Simulation summary

Calculations on Co grown pseudomorphically on Ni(111) with RPBE (remark: the same calculation in r2SCAN+rVV10 missed its lab check on wetting) yield a burial energy per atom of the first monolayer, below the substrate's top layer of -0.16 eV.
Calculations on Mn_Mo at the unstable stacking fault along the 1/2[1-11] slip path on (110) in cubic Mo in #229 with RPBE on r²SCAN geometries (remark: not checked against measurements) yield a segregation energy at the site closest to the fault plane (negative = bound) of -0.334 eV.
Calculations on a Zn atom (bonded to 4 O; to 5 O without the defect; 2.86 Å from the defect) at interstitial H (charge -1; as H on metal; nearest metals Zn at 1.7 Å, In at 1.9 Å, Zn at 2.9 Å, In at 2.9 Å and In at 3.4 Å) in amorphous InGaZnO4 of low density (5.53 g/cm³) with HSE06 on r²SCAN geometries (remark: such values missed their lab check; a learned potential made the glass; usually not the lowest form at this charge) yield a ⁶⁷Zn C_Q of -17.2 MHz.
Calculations on an adatom of O on free-standing monolayer GaSe with dielectric-dependent range-separated hybrid r²SCAN (remark: the same atoms are lower as another defect; a charge is only barely stable; such values missed their lab check) yield an E(0/1−) - E_VBM of 3.55 eV, an E_CBM - E(0/1−) of 0.19 eV, an ε(0/-1) − E_vac of -3.25 eV, an E(1−/2−) - E_VBM of 3.61 eV, an E_CBM - E(1−/2−) of 0.13 eV and an ε(-1/-2) − E_vac of -3.18 eV.